Computed values

crystal  symmetry  case  functional  remark  result  experiment
PbFCl-type BaFI  -  neutral I interstitial, 24-atom supercell, referenced to the pure elements  SevenNet-0 (machine-learned potential)  doubtful: it relaxed to a cell whose proportions differ from the given one's by over 8%  formation enthalpy 1.43 eV  -
strontium niobium titanium oxide (Sr2NbTiO6)  P4/mmm  -  DFT (PBE)  -  density of states within about 0.4 eV of the Fermi energy 0.203 states/eV per atom  -
ordered Sn0.5Ge0.5Se0.5Te0.5 (11-20) surface  R3m  d_slab = 6.4 Å  DFT (PBE)  -  mean distance to the closest neighbouring atom 2.665 Å; distance between the top and bottom atomic planes of the slab 4.262 Å; minimum nearest-neighbour distance 2.565 Å  -
ordered SrCuSi0.5Ge0.5  Pmm2  neutral Si interstitial, supercell size: 24 atoms  DFT (PBEsol)  -  maximum host-atom displacement 2.685 Å  -
Ru-Pt-Rh-Ni compound RuPtRh2Ni2  C2/m  -  DFT (PBE)  doubtful: it includes the strain energy of another functional's geometry  formation energy per atom 0.08 eV/atom  -
magnesium oxide (MgO)  -  (110) face, d_slab = 13.5 Å  DFT-LDA  -  EA 2.39 eV  MgO (Fm-3m): electron affinity 1 eV
niobium selenide (NbSe2)  -  P replacing Se in a sheet, 7.14% P-doped, at an in-plane biaxial strain of +0.5%  DFT-LDA  doubtful: the average over energy may be far from the value at the Fermi level itself, and can even change the other way  density of states within about 0.4 eV of the Fermi energy 0.534 states/eV per atom  -
Hf2CSn MAX phase  -  Pb replacing Sn, dopant: Pb, 12.5%  DFT (PBE)  doubtful  density of states within about 0.4 eV of the Fermi energy 0.369 states/eV per atom  -
ordered Si0.5Ge0.5  Iba2  As replacing Si, dopant: As, 25%  GFN1-xTB (tight binding)  doubtful: this method may have relaxed the cell to another structure than the given one  density of states within about 0.4 eV of the Fermi energy 0.303 states/eV per atom  -
zirconium oxide (ZrO2)  P42/nmc  (100) face, d_slab = 3.6 Å  DFT (PBEsol)  -  ionization potential 6.16 eV  -
tantalum selenide (Ta2Se5)  Pmmn  isolated sheet, 1-layer  r2SCAN+rVV10  -  ionization potential 6.42 eV  -
lithium iron fluoride (LiFeF3)  P213  neutral vacancy on the Li sublattice, supercell size: 40 atoms  DFT (PBEsol)  -  total spin moment per cell 33 μB; maximum spin magnetic moment on a single atom 3.769 μB  -